We ran RPBE ΔSCF on r2SCAN+rVV10 geometries on a surface Ru atom (bonded to 9 Ru, and to N of the adsorbate; 1.2 Å below the adsorbate-free surface's top heavy atom) beside the adsorbed product of the step N2H4 → NHNH2* + H* (N2H4 dissociates at a bond to H) on (2×2)-O/Ru(0001) (0.25 ML, hcp hollow) (surface coverage 0.99 nm⁻²) (remark: the product may have lower forms) and found that its Ru 3d5/2 BE (vs. EF, one-point calibration to experiment) is 279.69 eV and its ΔEB(Ru 3d5/2) relative to the substrate line is -0.31 eV.